Simulation summary

| crystal | system | functional | remark | result |
|---|---|---|---|---|
| aqueous-phase Si–O bond scission by HF + H3O⁺ in the SiO2 model cluster Si(OH)F2-OSi(OH)3 | 1 M pre-complexed etchant, +3 explicit H2O, associative route | r²SCAN-D4/SMD//B3LYP-D4 | this method missed its lab check | ΔG‡ at 25 °C (maximum rise in G from the reactants or any prior minimum) 38.7 kJ mol⁻¹; log10 of the Eyring rate constant per bond (s⁻¹) at 25 °C and 1 M preassociated etchant 6.0 |
| Si nitride Si-N bond cleavage by HF2⁻ (SiF3-N(SiH3)2 cluster, aqueous phase) | plus 3 explicit H2O, etchant conc. 1 M, proceeding associatively on a path other than the lowest found | ωB97M-V/C-PCM//B3LYP-D4 | this method missed its lab check; rough, as a constrained structure stands in for a saddle; ωB97M-V's Si-N barriers are far below those from measured etch rates | ΔG‡ at 25 °C (maximum rise in G from the reactants or any prior minimum) 36.7 kJ mol⁻¹ |
| aqueous cleavage of the Si-O bond of Si(OH)3-OSO2OH (a cluster model of SiO2 in sulfuric acid) by H3PO4 | plus 3 explicit H2O, etchant conc. 1 M, proceeding associatively on a path other than the lowest found | LC-ωPBE-D3(BJ)/SMD//B3LYP-D4 | this method missed its lab check | ΔG‡ at 25 °C (maximum rise in G from the reactants or any prior minimum) 39.5 kJ mol⁻¹ |
| SiF3–CH3 + H3O⁺(aq) (Si–C acid hydrolysis, low-k OSG cluster model) | 1 further explicit water, etchant at 1 mol/L, an alternative to the lowest path found, direct path with no adduct | DLPNO-CCSD(T)/CBS//B3LYP-D4 plus ωB97M-V/SMD solvation | this method missed its lab check; a structure keeps a stray imaginary mode; with so few waters the separated reactants lie too high, so the etchant seems too reactive | ΔG‡ at 25 °C (maximum rise in G from the reactants or any prior minimum) 210.0 kJ mol⁻¹ |
| the aqueous cleavage of the Ga-O bond of Ga(OH)2(H2O)-OSi(OH)3 (a cluster model of a silicate of Ga) by F⁻ | 3 further explicit waters, etchant at 1 mol/L, a path on which the metal first binds the new group | ωB97M-V/SMD//B3LYP-D4 | this method missed its lab check; the metal has fewer neighbors than in many solids, so may react far more easily than its film; the metal may hold too few waters; ωB97M-V's barriers on metals are below measured ones; forms with a further bridge, which can be much lower, were left out | ΔG‡ at 25 °C (maximum rise in G from the reactants or any prior minimum) 55.2 kJ mol⁻¹; base-10 logarithm of the per-bond Eyring rate in s⁻¹ at 25 °C and an etchant concentration of 1 mol L⁻¹ 3.1 |
| aqueous-phase peracetic acid oxidation of the Ge-Si bond in a Ge(SiH3)(OH)2-SiH3 cluster representing SiGe | explicit solvation by 3 extra waters, 1 molar etchant, oxidation in more than one elementary step | r²SCAN-D4/SMD//B3LYP-D4 | this method missed its lab check; ωB97M-V's barriers for Ge and SiGe are far above those from measured etch rates | ΔG‡ at 25 °C (maximum rise in G from the reactants or any prior minimum) 67.0 kJ mol⁻¹; base-10 logarithm of the per-bond Eyring rate in s⁻¹ at 25 °C and an etchant concentration of 1 mol L⁻¹ 1.1 |
| the aqueous oxidation of the Si-Si bond of SiH2(SiH3)-SiH3 (a cluster model of silicon) by H2O2 with F⁻ | 3 further explicit waters, etchant at 1 mol/L, its parts already together, multistep oxidation | DLPNO-CCSD(T)/CBS//B3LYP-D4 plus ωB97M-V/SMD solvation | this method missed its lab check | ΔG‡ at 25 °C (maximum rise in G from the reactants or any prior minimum) 98.2 kJ mol⁻¹; log10 of the Eyring rate constant per bond (s⁻¹) at 25 °C and 1 M preassociated etchant -4.4 |
| reaction of F⁻ with the SiGe oxide cluster model Ge(OH)2F-OSiH3 that breaks the Ge–O bond in aqueous solution | microsolvated by 3 extra waters, 1 mol/L etchant, associative route | PBE0-D3(BJ)/SMD//B3LYP-D4 | this method missed its lab check | ΔG‡ at 25 °C (maximum rise in G from the reactants or any prior minimum) 54.1 kJ mol⁻¹; base-10 logarithm of the per-bond Eyring rate in s⁻¹ at 25 °C and an etchant concentration of 1 mol L⁻¹ 3.3 |
| cleavage of the Si–Cl bond in SiCl2(OH)-Cl by aqueous HF | microsolvated by 3 extra waters, 1 mol/L etchant, associative route | ωB97M-V/SMD//B3LYP-D4 | this method missed its lab check | ΔG‡ at 25 °C (maximum rise in G from the reactants or any prior minimum) 45.2 kJ mol⁻¹; base-10 logarithm of the per-bond Eyring rate in s⁻¹ at 25 °C and an etchant concentration of 1 mol L⁻¹ 4.9; log k_2 (Eyring, per bond, k_2 in M⁻¹ s⁻¹, 25 °C, infinite dilution) 4.9 |
| peracetic acid-mediated oxidation of the Si–H bond of Si(GeH3)2(OH)-H (a molecular model of SiGe) in water | explicit solvation by 3 further H2O, 1 mol/L etchant, a pathway other than the lowest identified, oxidation proceeding in one step | LC-ωPBE-D3(BJ)/SMD//B3LYP-D4 | this method missed its lab check | ΔG‡ at 25 °C (maximum rise in G from the reactants or any prior minimum) 146.9 kJ mol⁻¹ |
| neutral Si–N hydrolysis of Si(NH2)2F-NHSiH3 (Si3N4 cluster model) in water | in neat water with 3 additional explicit waters, associative route | PBE0-D3(BJ)/SMD//B3LYP-D4 | this method missed its lab check; ωB97M-V's Si-N barriers are far below those from measured etch rates | ΔG‡ at 25 °C (maximum rise in G from the reactants or any prior minimum) 51.1 kJ mol⁻¹; common logarithm of the transition-state theory (TST) rate per bond per second in pure water at 25 °C 3.8 |
| N(CH3)4⁺-assisted Si–O cleavage by aqueous OH⁻ in the Si(OH)2F-OSi(OH)3 model of SiO2 | 1 M pre-complexed etchant, +3 explicit H2O, associative route | r²SCAN-D4/SMD//B3LYP-D4 | this method missed its lab check | ΔG‡ at 25 °C (maximum rise in G from the reactants or any prior minimum) 46.3 kJ mol⁻¹; log10 of the Eyring rate constant per bond (s⁻¹) at 25 °C and 1 M preassociated etchant 4.7 |